According to r2SCAN+rVV10, a free-standing (100) film of 3 cation layers cut from θ (C2/m) Al2O3 (indexed on a 11.8 × 2.9 × 5.6 Å cell, bare) (remark: not checked against measurements) has a surface stress f along the 2.90 Å cell axis (f > 0 for tension) of 2.14 N/m, a surface stress perpendicular to the 2.90 Å cell edge (tensile positive) of 3.82 N/m and a shear surface stress along the 2.90 Å cell edge (absolute value) of 0.00 N/m.